gaseous SnMe(OH)3, name: trihydroxo(methyl)tin
functional: ωB97M-V without VV10//ωB97X-D3(BJ)
permanent electric dipole moment: 0.46 D

gaseous AsH2(NEt2), name: (diethylamino)arsine
functional: ωB97M-V without VV10//ωB97X-D3(BJ)
permanent electric dipole moment: 0.89 D

gaseous InCl2(OSiMe3), name: dichloro(trimethylsiloxo)indium
functional: ωB97M-V without VV10//ωB97X-D3(BJ)
permanent electric dipole moment: 1.58 D

isolated neutral C–Ti diatomic system, lowest state identified, negative values mean the titanium end is negative
functional: scalar-relativistic r2SCAN
electric dipole moment at an internuclear distance of 1.4 Å: 5.39 D

gaseous SiHMe(OEt)2
functional: PBE0-D3(BJ)
permanent electric dipole moment: 1.00 D
HOMO energy, E_HOMO: -7.96 eV
calculated H-L gap: 7.80 eV
zero-point energy (ZPE): 493.8 kJ/mol
standard molar entropy at 298 K: 449 J/(mol K)
strongest infrared absorption peak, harmonic wavenumber: 1147 cm^-1

gaseous AlMe2Cl(C2H4)
functional: PBE0-D3(BJ)
permanent electric dipole moment: 3.52 D
HOMO energy, E_HOMO: -7.52 eV
calculated H-L gap: 6.19 eV
zero-point energy (ZPE): 331.9 kJ/mol
standard molar entropy at 298 K: 420 J/(mol K)
strongest infrared absorption peak, harmonic wavenumber: 695 cm^-1

gaseous Te(CF3), name: (trifluoromethyl)tellurium
functional: ωB97M-V without VV10//ωB97X-D3(BJ)
permanent electric dipole moment: 1.73 D

gaseous MoCl5(OEt)
functional: PBE0-D3(BJ)
permanent electric dipole moment: 4.47 D
HOMO energy, E_HOMO: -8.62 eV
calculated H-L gap: 3.28 eV
zero-point energy (ZPE): 203.2 kJ/mol
standard molar entropy at 298 K: 487 J/(mol K)
strongest infrared absorption peak, harmonic wavenumber: 386 cm^-1